With HSE12s, we obtain for Gd substituting for La in La2Cu2O5 in Pbam (1 in 8) a maximum site-projected spin moment of 6.962 μ_B.
Calculations on Fe on the Al site (Fe<sub>Al</sub>) in AgAlTe<sub>2</sub> in I-42d, No. 122 (1 in 8) with r²SCAN+rVV10 yield a net magnetic moment of the simulation cell (spin only) of 5 μ_B and a maximum site-projected spin moment of 3.622 μ_B.